Calculated properties

formula; system; theory; remark; molecular adsorption energy (negative if bound) [eV]
amorphous SiO2 film surface with an areal OH density of 4.1/nm²; "bis(ethylbenzene)molybdenum adsorbed on a full inhibitor layer of bis(dimethylamino)dimethylsilane (bound by SiMe2(NMe2)2 + H* → SiC4H12N* + C2H7N; 2.1 per nm²), less one molecule per cell,, A = 1.45 nm² per cell"; HSE06-D3(BJ)//r2SCAN+rVV10; "not checked against measurements; one patch of a glass that a learned potential made; the reference layer relaxed to a lower form; the slab has a lower form"; -1.03
amorphous HfO2 film surface with an areal OH density of 6.7/nm²; "tetrakis(ethylmethylamido)hafnium adsorbed on a full inhibitor layer of acetylacetone (enol) (bound by Hacac + OH* → C5H7O2* + H2O; 3.3 per nm²), A = 1.19 nm² per cell"; HSE06-D3(BJ)//r2SCAN+rVV10; "not checked against measurements; crowded by its periodic images; one patch of a glass that a learned potential made"; -0.83
β-Si3N4(0001) with 6.0 OH and 6.0 NH per nm²; bis(acetylacetonato)dioxomolybdenum adsorbed, 1.50 nm² cell; ωB97M-V//r2SCAN+rVV10; "not checked against measurements; the slab has a lower form"; -1.38
clean (0001) facet of Ru; "tricarbonyl(1,3-cyclohexadiene)ruthenium adsorbed on a full inhibitor layer of trimethoxy(propyl)silane (bound by Si(nPr)(OMe)3 → SiC6H15O3* + ½ H2; 1.9 per nm²), A = 1.57 nm² per cell"; optB88-vdW//r2SCAN+rVV10; "not checked against measurements; it binds more strongly between the inhibitors"; -0.83
amorphous Al2O3 film surface with an areal OH density of 7.2/nm²; "bis(tert-butylimido)bis(dimethylamido)molybdenum adsorbed on a full inhibitor layer of aniline (bound by aniline + OH* → C6H6N* + H2O; 4.5 per nm²), less one molecule per cell,, A = 1.11 nm² per cell"; HSE06-D3(BJ)//r2SCAN+rVV10; "not checked against measurements; crowded by its periodic images; one patch of a glass that a learned potential made; the slab has a lower form"; -0.92
clean (111) facet of Cu; "Hf(NO3)4 adsorbed on a full inhibitor layer of aniline (bound by aniline → C6H6N* + ½ H2; 5.4 per nm²), less one molecule per cell,, A = 1.48 nm² per cell"; rev-vdW-DF2//r2SCAN+rVV10; not checked against measurements; -0.45
pristine C54-TiSi2(001); "tricarbonyl(trimethylenemethane)ruthenium adsorbed on a full inhibitor layer of bis(dimethylamino)dimethylsilane (bound by SiMe2(NMe2)2 → SiC4H12N* + C2H6N*; 1.3 per nm²), less one molecule per cell,, A = 1.57 nm² per cell"; optB88-vdW//r2SCAN+rVV10; "not checked against measurements; the slab has a lower form"; -1.99
TiN (100), bare; "HfCl4 adsorbed on a full inhibitor layer of pyridine (bound by pyridine → C5H4N* + ½ H2; 4.5 per nm²), less one molecule per cell,, A = 1.78 nm² per cell"; optB88-vdW//r2SCAN+rVV10; not checked against measurements; -0.99
clean (110) facet of W; "trichloro(cyclopentadienyl)hafnium adsorbed on a full inhibitor layer of aniline (bound by aniline → C6H6N* + ½ H2; 2.0 per nm²), less one molecule per cell,, A = 1.48 nm² per cell"; optB88-vdW//r2SCAN+rVV10; not checked against measurements; -2.29
H-passivated Si(100)-2×1 with each dimer atom bonded to one H; bis(2,4-dimethylpentadienyl)ruthenium adsorbed, A = 1.18 nm² per cell; rev-vdW-DF2//r2SCAN+rVV10; "not checked against measurements; crowded by its periodic images"; -0.58
amorphous WO3 with 4.1 OH/nm² (model of the native oxide on W); "MoCl5 adsorbed on a full inhibitor layer of butanethiol (bound by BuSH + OH* → C4H9S* + H2O; 4.1 per nm²), A = 1.46 nm² per cell"; rev-vdW-DF2//r2SCAN+rVV10; "not checked against measurements; one patch of a glass that a learned potential made"; -0.55